1. L12 PtPd₃ (Pm3̄m, cubic), under biaxial strain of -3% in the (001) plane, other dimensions fixed: HSE06 N(E) within ~0.2 eV of EF 1.287 states/eV per atom, E_strained − E_unstrained 38.71 meV/atom, direction-averaged in-plane stress σip (positive for tension) -14.92 GPa
2. RbNaPtH₂ (R3m, rhombohedral): PBEsol average electron effective mass 0.52 m_0
3. VMn2Al (Fm-3m): SevenNet-0 (machine-learned potential) mean atomic volume 12.3 Å³/atom
4. ZrPtGe (P6̄m2, hexagonal): PET-OMat-S (machine-learned potential) Debye temperature from elastic constants 315.3 K
5. ordered Si₀.₅Ge₀.₅ (P3m1, trigonal): PET-OMat-S (machine-learned potential) ΔEf 0.03 eV atom⁻¹
6. SrHgO₂ (P6₃/mmc, hexagonal), in the CaHgO₂ lattice: HSE06 calculated minimum direct energy gap 3.907 eV
7. RhCu2Al (P4/mmm): MS-B86bl ΔEf -0.47 eV atom⁻¹
8. MgLa₃Y₂ (P4/mmm, tetragonal): vdW-DF2 N(E) within ~0.2 eV of EF 1.581 states/eV per atom
9. FeAu₂Cu (P4/mmm, tetragonal): PET-OMat-S (machine-learned potential) ΔEf 0.05 eV atom⁻¹
10. CrC₂ (P6/mmm, hexagonal): OFR2 (remark: not the ground state) net magnetization 0.74 μ_B/atom
11. CaZrTiPt₂ (I4̄m2, tetragonal): HSE06 lowest ω_opt(Γ) (< 0 if imaginary) 99.61 cm⁻¹
12. NiPt₂Pd (P4/mmm, tetragonal): r²SCAN-L mean atomic volume 14.4 Å³/atom